K3EuSi3O8(OH)2 in Pnma was studied in r²SCAN, where its elastic constant C44 equals 17.5 GPa, its elastic constant C55 equals 28.5 GPa and its elastic constant C66 equals 28.5 GPa.